Simulation summary

GGA-PBEsol run on Fe4MnGe3 in No. 229 finished: alloy formation enthalpy from the Im-3m parent compounds Mn5Ge3 and Fe5Ge3 = -50.91 meV/atom, G_VRH = 118.1 GPa, Hill-averaged Young's modulus = 303.0 GPa, elastic stiffness c11 = 355.3 GPa, elastic stiffness c12 = 171.5 GPa, elastic stiffness c44 = 139.6 GPa